First-principles data

With r2SCAN, we obtain for orthorhombic TaFeGe (Pnma, No. 62) an average on-site force constant of Ta of 190 N/m, an average on-site force constant of Fe of 157 N/m and an average on-site force constant of Ge of 239 N/m.